Simulation summary

formula, symmetry, functional, average volume per atom [Å^3/atom]
Ga7Sb5As2, R3m, PBEsol, 26.9
Sc2HfN, Immm, r²SCAN+D3(BJ), 17.8